DFT results

Crystal, Space group, Theory, Result, measured
C11H15N3O2, C2/c, r²SCAN+rVV10, hole mass (at 7° from the normal to the bc plane) 1.9 m_e; hole mass (along b) 3.0 m_e; hole mass (at 7° from c) 3.6 m_e, -
FeHfH3, Cmcm, r2SCAN meta-GGA, hole mass (along c) 2.6 m_e; hole mass (along b) 5.5 m_e; hole mass (along a) 11 m_e, -
Y2Si2O7, P21/m, r2SCAN meta-GGA, hole mass (along b) 2.8 m_e; hole mass (at 30° from c) 8.5 m_e; hole mass (at 30° from the normal to the bc plane) 19 m_e, -
PtK3F7, P4/mbm, r2SCAN meta-GGA, hole mass (in the ab plane) 12 m_e; hole mass (along c) 22 m_e, -
Ca2SrPo3, Immm, r²SCAN+rVV10, hole mass (along b) 0.51 m_e; hole mass (along a) 0.58 m_e; hole mass (along c) 0.58 m_e, -
OsLiF6, R-3, r2SCAN meta-GGA, hole mass (in the ab plane) 11 m_e; hole mass (along c) 7.4 m_e, -
RbHg2ScF8, P-1, r2SCAN meta-GGA, hole mass (at 7° from [1−1−1]) 1.3 m_e; hole mass (at 3° from [1−11]) 3.9 m_e; hole mass (at 10° from [110]) 43 m_e, -
C18H12N2NiS2, P2_1/c, r²SCAN+rVV10, hole mass (along a) 0.59 m_e; hole mass (along b) 5.2 m_e; hole mass (normal to the ab plane) 8.4 m_e, -
Fe11O12, P-1, r²SCAN+U, hole mass (at 11° from the normal to the ab plane) 22 m_e, -
ordered SrTe0.5Se0.5, P4/mmm, r²SCAN+rVV10, hole mass (in the ab plane) 0.64 m_e; hole mass (along c) 0.85 m_e, -
IrGaSe3, P2_1/m, r²SCAN+rVV10, hole mass (at 9° from [101]) 0.92 m_e; hole mass (at 14° from [10−1]) 1.3 m_e; hole mass (along b) 1.3 m_e, -
YSc3(BO3)4, R32, r2SCAN meta-GGA, hole mass (in the ab plane) 4.2 m_e; hole mass (along c) 3.7 m_e, -
HfGeB2O6, R-3, r2SCAN meta-GGA, hole mass (in the ab plane) 1.6 m_e; hole mass (along c) 2.0 m_e, -
M-yttrium tantalate, C2/c, r2SCAN meta-GGA, hole mass (at 13° from the normal to the ab plane) 1.2 m_e; hole mass (at 13° from a) 3.2 m_e; hole mass (along b) 6.4 m_e, -
V6O5F19, Cm, r²SCAN+U+rVV10, hole mass (along [10−1]) 6.7 m_e; hole mass (along [101]) 14 m_e, -
Pa2CoS6, P2_1/c, r2SCAN meta-GGA, hole mass (at 11° from a) 1.6 m_e; hole mass (at 11° from the normal to the ab plane) 2.5 m_e; hole mass (along b) 2.7 m_e, -
beta-GaSe, P63/mmc, r²SCAN+rVV10, hole mass (in the ab plane) 1.6 m_e; hole mass (along c) 0.15 m_e, "hole mass = 0.8 m_e (hexagonal, in the basal plane), hole mass = 0.2 m_e (hexagonal, along c)"
ordered Na0.5Li0.5O, P6_3/mmc, r2SCAN meta-GGA, hole mass (in the ab plane) 3.5 m_e; hole mass (along c) 5.0 m_e, -
Pb4Pt2Sb2O13, Imm2, r2SCAN meta-GGA, hole mass (along b) 0.98 m_e; hole mass (along c) 1.1 m_e; hole mass (along a) 1.3 m_e, -
YNd2Na3Te6, C2/m, r²SCAN+rVV10, hole mass (along a) 0.44 m_e; hole mass (along b) 0.45 m_e; hole mass (normal to the ab plane) 1.8 m_e, -
GaNaRb2As2, Ibam, r²SCAN+rVV10, hole mass (along a) 0.61 m_e; hole mass (along c) 2.2 m_e; hole mass (along b) 8.0 m_e, -
Mg7Si8O22F2, Pnnm, r2SCAN meta-GGA, hole mass (along a) 2.3 m_e; hole mass (along c) 17 m_e; hole mass (along b) 35 m_e, -
CdLiRbTe2, I-4m2, r²SCAN+rVV10, hole mass (in the ab plane) 2.2 m_e; hole mass (along c) 0.32 m_e, -
UScYO6, P-31c, r2SCAN meta-GGA, hole mass (in the ab plane) 3.0 m_e; hole mass (along c) 1.6 m_e, -